First-principles data

a collision-limit estimate on PBE0-D3(BJ) run on gas-phase reaction Zr(NH2)3(NMe2) → Zr(NH2)2(NMe2) + NH2 (remark: not checked against measurements) finished: log10 of an upper bound on the high-pressure rate constant in s⁻¹ (200 °C) = -26.0, log10 of an upper bound on the high-pressure rate constant in s⁻¹ (300 °C) = -18.4, log10 of an upper bound on the high-pressure rate constant in s⁻¹ (400 °C) = -13.1
a collision-limit estimate on CCSD(T)//PBE0-D3(BJ) run on gas-phase reaction SeMe(OMe) → SeMe + OMe (remark: not checked against measurements) finished: log10 of an upper bound on the high-pressure rate constant in s⁻¹ (200 °C) = -6.8, log10 of an upper bound on the high-pressure rate constant in s⁻¹ (300 °C) = -2.5, log10 of an upper bound on the high-pressure rate constant in s⁻¹ (400 °C) = 0.5